DFT results

Formula  Symmetry  System  Method  Result
Ga2Al2Sb3As  Cm  -  SevenNet-0+D3(BJ) (machine-learned potential)  bulk modulus B 53 GPa
AlIn2As3  I-4m2  point defect P_As (next to 2 Al and 2 In), 1-in-15 replacement  DFT (PBEsol)  substitutional energy -0.09 eV
TiPtSi2  Pmn21  -  PET-OMat-S (machine-learned potential)  lowest ω_opt(Γ) (< 0 if imaginary) 88.22 1/cm
ZrHfN2  P4/mmm  -  DFT (PBEsol)  N(E) within ~0.2 eV of EF 0.299 states/eV per atom; average vF 10.51 10⁵ m/s